Computed values

| formula | symmetry | theory | result |
|---|---|---|---|
| CeK2O4Pu | P2/m | r2SCAN+U | mean atoms-in-molecules (AIM) charge on K 0.80 e; mean atoms-in-molecules (AIM) charge on Ce 2.01 e; mean atoms-in-molecules (AIM) charge on Pu 2.01 e; mean atoms-in-molecules (AIM) charge on O -1.41 e |
| Al2Fe9V | P4/mmm | r2SCAN meta-GGA | N(EF) 0.42 per eV per atom |
| Ag2BaS2 | Pnma | r2SCAN + SOC | valence-band spin splitting 0.00 meV; spin-splitting coefficient αVB 0.00 eV Å; conduction-band spin splitting Δc 0.00 meV; coefficient α of the linear-in-k spin splitting in the conduction band 0.00 eV Å |
| AsSe2 | C2/m | r2SCAN+rVV10 | mean atoms-in-molecules (AIM) charge on As 0.60 e; mean atoms-in-molecules (AIM) charge on Se -0.30 e |